DFT results

PBEsol predicts that Mg6ZnSe7 in R-3m, rhombohedral has a hole mass (harmonic mean over directions) of 0.653 m_e.